Q: What does r²SCAN give for the (100) face of Ba₃Hf₂O₇ (space group I4/mmm)?
A: The adsorption energy of N2 by the try's functional is -0.24 eV, the adsorption energy of NH3 by the try's functional is -0.94 eV and the adsorption energy of N2 less that of NH3 by the try's functional is 0.70 eV.